First-principles data

| crystal | symmetry | case | method | remark | isotropic ¹¹⁵In hyperfine coupling a [MHz] | axial ¹¹⁵In hyperfine coupling b (A∥ = a + 2b) [MHz] |
|---|---|---|---|---|---|---|
| bixbyite indium(III) oxide | No. 206 | (W_In + V_In) complex, charge +1, spin 1/2, on the In site with 6 O at a mean 2.18 Å and the In site with 6 O at a mean 2.19 Å, about C1 symmetry, nucleus: In with 6 O at 2.10 to 2.27 Å, 2.22 Å from the atom with the most spin | hybrid DFT (HSE06) | this charge is never the stable one; the isotropic part lacks core polarization | -73.0 | -2.57 |